According to BEEF-vdW on rescaled rev-vdW-DF2 geometries, outward migration of chlorine at Ru(0001) (1.7 chlorine atoms per square nanometre, from its most stable site 2.15 to 4.3 Å down to its most stable site on the surface) (remark: not checked against measurements; metastable, as a structure with a displaced host atom lies over 1 eV lower; the saddle leads to a state with a displaced host atom; not the effective barrier, as the route passes a lower minimum that would trap the atom) has an energy of the saddle point relative to the starting site (without zero-point energy) of 0.08 eV.
At the RPBE on rescaled rev-vdW-DF2 geometries level, N in-diffusion at Co/Si-terminated CoSi(100) (most weakly bound N adatom at a coverage of 10.3 atoms/nm² (8 per cell), the rest remaining adsorbed, from its most stable surface site to its most stable subsurface site within 2.15 Å of the surface) (remark: not checked against measurements; metastable, as a structure with another adatom moved lies over 1 eV lower; a whole plane shifted sideways, so it may depend on the slab's size; the saddle leads to a state with a displaced host atom; not the effective barrier, as the route passes a lower minimum that would trap the atom) shows an energy of the saddle point relative to the starting site (without zero-point energy) of 0.05 eV.
According to rev-vdW-DF2, outward diffusion of P at the Al-terminated Al3Ti(110) surface (1.4 P atoms/nm², from its most stable site 2.15 to 5 Å deep to that up to 2.15 Å deep) (remark: not checked against measurements; metastable, as a structure with a displaced host atom lies over 1 eV lower; the saddle leads to a state with a displaced host atom; not the effective barrier, as the route passes a lower minimum that would trap the atom) has an energy of the saddle point relative to the starting site (without zero-point energy) of 0.31 eV.
According to BEEF-vdW on rescaled rev-vdW-DF2 geometries, O in-diffusion at Ni/Si-terminated NiSi(010) (lattice setting b < a < c, most weakly held atom of the O overlayer at 5.2 × 10¹⁴ atoms/cm² (3 per cell), the remaining atoms left on the surface, initial state the most stable site at depth ≤ 2.15 Å, final state the most stable site at depth 2.15–4.3 Å) (remark: not checked against measurements; a whole plane shifted sideways, so it may depend on the slab's size; metastable, as a structure with a displaced host atom lies lower; the saddle leads to a state with a displaced host atom; not the effective barrier, as the route passes a lower minimum that would trap the atom) has an energy of the saddle point relative to the starting site (without zero-point energy) of 1.74 eV.
At the rev-vdW-DF2 level, F out-diffusion at the Al-terminated θ-CuAl2(001) surface (5.5 at./nm² of adsorbed F (4 per simulation cell), weakest-bound atom migrating from the deeper (2.15–5 Å) to the shallower (≤ 2.15 Å) subsurface region, most stable site in each, others as surface spectators) (remark: not checked against measurements; not the effective barrier, as the route passes a lower minimum that would trap the atom) shows an energy of the saddle point relative to the starting site (without zero-point energy) of 1.25 eV.
At the BEEF-vdW on rescaled rev-vdW-DF2 geometries level, outward hopping of atomic phosphorus at the Si-terminated C54-type TiSi2(111) surface (axes a < b < c, 1.5 P atoms/nm², from its most stable site 2.15 to 4.3 Å deep to that up to 2.15 Å deep) (remark: not checked against measurements; the clean surface is partly reconstructed; metastable, as a structure with a displaced host atom lies over 1 eV lower; the saddle leads to a state with a displaced host atom; not the effective barrier, as the route passes a lower minimum that would trap the atom) shows an energy of the saddle point relative to the starting site (without zero-point energy) of 0.03 eV.
According to rev-vdW-DF2, Cl in-diffusion at Si-terminated IrSi(011) (axes b < a < c, 1.3 Cl atoms/nm², from its most stable site up to 2.15 Å deep to that 2.15 to 4.3 Å deep) (remark: not checked against measurements; a host atom moved far off its site; metastable, as a structure with a displaced host atom lies over 1 eV lower; a whole plane shifted sideways, so it may depend on the slab's size; a lower minimum on the outer side makes the barrier from there higher; the saddle leads to a state with a displaced host atom; not the effective barrier, as the route passes a lower minimum that would trap the atom) has an energy of the saddle point relative to the starting site (without zero-point energy) of 0.70 eV.
According to RPBE on rescaled rev-vdW-DF2 geometries, outward diffusion of F at the Mo(100) surface (the most weakly bound atom of an adsorbed layer of 10.1 F atoms/nm² (8 per cell), with the others left on the surface, from its most stable site 2.15 to 4.3 Å deep to that up to 2.15 Å deep) (remark: not checked against measurements; not the effective barrier, as the route passes a lower minimum that would trap the atom) has an energy of the saddle point relative to the starting site (without zero-point energy) of 0.03 eV.
At the rev-vdW-DF2 level, outward hopping of O at the Si termination of NbSi2(10-12) (O coverage 4.9 atoms/nm² (5 per cell), most weakly bound atom moving from its most stable subsurface site (depth ≤ 2.15 Å) to its most stable surface site, the rest staying adsorbed) (remark: not checked against measurements; a lower route may have been missed; the saddle leads to a state with another adatom moved; not the effective barrier, as the route passes a lower minimum that would trap the atom) shows an energy of the saddle point relative to the starting site (without zero-point energy) of 0.34 eV.
According to RPBE on rescaled rev-vdW-DF2 geometries, outward diffusion of F at the Al-terminated γ-TiAl(110) surface (indices of the four-atom cell, the most weakly bound atom of an adsorbed layer of 4.4 F atoms/nm² (3 per cell), with the others left on the surface, from its most stable site up to 2.15 Å deep to that on the surface) (remark: not checked against measurements; the saddle leads to a state with another adatom moved; not the effective barrier, as the route passes a lower minimum that would trap the atom) has an energy of the saddle point relative to the starting site (without zero-point energy) of -0.03 eV.
At the RPBE on rescaled rev-vdW-DF2 geometries level, outward hopping of N at the Si termination of ZrSi2(021) (axes c < a < b, the most weakly bound atom of an adsorbed layer of 9.8 N atoms/nm² (6 per cell), with the others left on the surface, from its most stable site up to 2.58 Å deep to that on the surface) (remark: not checked against measurements; the layer reconstructs the surface, and other reconstructions may be lower; metastable, as a structure with one of the layer's atoms under the surface lies lower; not the effective barrier, as the route passes a lower minimum that would trap the atom) shows an energy of the saddle point relative to the starting site (without zero-point energy) of 0.28 eV.
At the RPBE on rescaled rev-vdW-DF2 geometries level, outward hopping of O at the Si termination of Mo3Si(110) (10.3 at./nm² of adsorbed O (7 per simulation cell), weakest-bound atom migrating from the deeper (2.15–4.3 Å) to the shallower (≤ 2.15 Å) subsurface region, most stable site in each, others as surface spectators) (remark: not checked against measurements; not the effective barrier, as the route passes a lower minimum that would trap the atom) shows an energy of the saddle point relative to the starting site (without zero-point energy) of 0.34 eV.
At the BEEF-vdW on rescaled rev-vdW-DF2 geometries level, outward hopping of F at the Si termination of TaSi2(10-12) (9.8 at./nm² of adsorbed F (10 per simulation cell), weakest-bound atom migrating from the deeper (2.15–4.3 Å) to the shallower (≤ 2.15 Å) subsurface region, most stable site in each, others as surface spectators) (remark: not checked against measurements; the layer reconstructs the surface, and other reconstructions may be lower; metastable, as a structure with a displaced host atom lies lower; the saddle leads to a state with a displaced host atom; not the effective barrier, as the route passes a lower minimum that would trap the atom) shows an energy of the saddle point relative to the starting site (without zero-point energy) of 0.71 eV.
At the RPBE on rescaled rev-vdW-DF2 geometries level, diffusion of N toward the bulk at the stepped Rh(211) surface (1.4 N atoms/nm², from the lowest-energy site within 2.15 Å below the surface to the lowest-energy site at a depth of 2.15–4.3 Å) (remark: not checked against measurements; not the effective barrier, as the route passes a lower minimum that would trap the atom) shows an energy of the saddle point relative to the starting site (without zero-point energy) of 2.14 eV.
According to RPBE on rescaled rev-vdW-DF2 geometries, inward B transport at the spin-polarized, ferromagnetic Ni(100) surface (1.8 B atoms/nm², from the lowest-energy site within 2.15 Å below the surface to the lowest-energy site at a depth of 2.15–4.3 Å) (remark: not checked against measurements; a host atom moved far off its site; a whole plane shifted sideways, so it may depend on the slab's size; the saddle leads to a state with a displaced host atom; not the effective barrier, as the route passes a lower minimum that would trap the atom) has an energy of the saddle point relative to the starting site (without zero-point energy) of 1.39 eV.
According to r2SCAN+rVV10 on rescaled rev-vdW-DF2 geometries, outward hopping of Cl at the Si termination of PtSi(011) (axes b < a < c, 1.3 Cl atoms/nm², from its most stable site 2.37 to 4.73 Å deep to that on the surface) (remark: not checked against measurements; metastable, as a structure with a displaced host atom lies lower; the saddle leads to a state with a displaced host atom; not the effective barrier, as the route passes a lower minimum that would trap the atom) has an energy of the saddle point relative to the starting site (without zero-point energy) of 0.16 eV.
At the BEEF-vdW on rescaled rev-vdW-DF2 geometries level, S out-diffusion at the Si-terminated tetragonal MoSi2(112) surface (initial state: most stable subsurface site down to 2.15 Å, final state: most stable surface site, 1.2 S atoms nm⁻²) (remark: not checked against measurements; metastable, as a structure with a displaced host atom lies over 1 eV lower; the saddle leads to a state with a displaced host atom; not the effective barrier, as the route passes a lower minimum that would trap the atom) shows an energy of the saddle point relative to the starting site (without zero-point energy) of 0.21 eV.
At the RPBE on rescaled rev-vdW-DF2 geometries level, H diffusion toward the bulk at the Pt(111) surface (2.1 H atoms/nm², from the lowest-energy site within 2.15 Å below the surface to the lowest-energy site at a depth of 2.15–4.3 Å) (remark: not checked against measurements; not the effective barrier, as the route passes a lower minimum that would trap the atom) shows an energy of the saddle point relative to the starting site (without zero-point energy) of 0.32 eV.
According to BEEF-vdW on rescaled rev-vdW-DF2 geometries, O diffusion toward the bulk at the Pd(100) surface (1.6 O atoms/nm², from the lowest-energy site within 2.15 Å below the surface to the lowest-energy site at a depth of 2.15–4.3 Å) (remark: not checked against measurements; not the effective barrier, as the route passes a lower minimum that would trap the atom) has an energy of the saddle point relative to the starting site (without zero-point energy) of 1.17 eV.